At the ωB97X-D3(BJ) level, the gas-phase protolysis WHCl5 + H2 → WH2Cl4 + HCl shows a W-Cl distance (reacting bond in the first reactant) of 2.28 Å, a W-Cl Mayer bond order (reacting bond in the first reactant) of 1.12, a Hirshfeld charge on the W in the first reactant of 0.53 e, a H-H distance (reacting bond in the second reactant) of 0.76 Å and a H-H Mayer bond order (reacting bond in the second reactant) of 1.00.

According to ωB97X-D3(BJ), the gas-phase protolysis WCl2F4 + HCl → WCl3F3 + HF has a W-Cl distance (new bond in the first product) of 2.26 Å, a W-Cl Mayer bond order (new bond in the first product) of 1.23, a Hirshfeld charge on the W in the first product of 0.76 e, a H-F distance (new bond in the second product) of 0.93 Å and a H-F Mayer bond order (new bond in the second product) of 0.97.

According to ωB97X-D3(BJ), the first-order saddle point on the gas-phase protolysis pathway from WO(CH<sub>3</sub>O)<sub>3</sub>Cl + CH<sub>3</sub>OH to WO(CH<sub>3</sub>O)<sub>4</sub> + HCl (singlet path) has a W-Cl distance (breaking bond) of 3.16 Å, a W-Cl Mayer bond order (breaking bond) of 0.25, a H-O distance (breaking bond) of 1.44 Å, a H-O Mayer bond order (breaking bond) of 0.20, a W-O distance (forming bond) of 2.00 Å and a W-O Mayer bond order (forming bond) of 0.73.